Computed values

| compound | symmetry | case | theory | result |
|---|---|---|---|---|
| Hf4InC2Se | P-6m2 | - | DFT-r2SCAN | D(E) averaged from about 0.2 eV below to about 0.2 eV above E<sub>F</sub> 0.167 states/eV per atom |
| trigonal CMo<sub>2</sub> | No. 164 | - | DFT-r2SCAN | D(E) averaged from about 0.2 eV below to about 0.2 eV above E<sub>F</sub> 0.466 states/eV per atom; average band velocity magnitude at E<sub>F</sub> 6.506 10⁵ m/s |
| VMo5Al2 | P-4m2 | - | LDA+SOC | D(E) averaged from about 0.2 eV below to about 0.2 eV above E<sub>F</sub> 0.357 states/eV per atom |
| Au3Ag4 | Immm | +3.6% uniaxial strain along [010] | r2SCAN+SOC | D(E) averaged from about 0.2 eV below to about 0.2 eV above E<sub>F</sub> 0.238 states/eV per atom; strain energy 4.221 meV/atom; σ<sub>uniaxial</sub> (tensile > 0) 2.238 GPa |
| Mo2GeSi3 | C2 | on the lattice of Ti2GeSi3 | DFT-PBEsol | D(E) averaged from about 0.2 eV below to about 0.2 eV above E<sub>F</sub> 0.135 states/eV per atom |
| tetragonal MnZnGa | No. 129 | - | DFT (LDA) | D(E) averaged from about 0.2 eV below to about 0.2 eV above E<sub>F</sub> 0.692 states/eV per atom; spin polarization near the Fermi level -33.90 %; largest local spin magnetic moment μ<sub>spin</sub> 2.418 μ_B |
| orthorhombic copper germanium selenide | No. 44 | (001) plane strained biaxially by +1% | DFT-r2SCAN | D(E) averaged from about 0.2 eV below to about 0.2 eV above E<sub>F</sub> 0.137 states/eV per atom; strain energy 1.039 meV/atom; direction-averaged in-plane stress σ<sub>ip</sub> (positive for tension) 0.760 GPa |
| trigonal Pt<sub>3</sub>TeS<sub>2</sub>Se<sub>3</sub> | No. 156 | - | LDA (VWN) | D(E) averaged from about 0.2 eV below to about 0.2 eV above E<sub>F</sub> 0.241 states/eV per atom |